DFT results

R-3 ZnTiO3 (01-15) with a Cmcm CrB (021) overlayer | r2SCAN+rVV10 | minimum interfacial distance 1.93 Å | interfacial dipole 0.00 eV
Pm-3m CoGa(110) on R-3m BaSiF6(11-20) | r2SCAN+rVV10 | minimum interfacial distance 2.44 Å | interfacial dipole 0.69 eV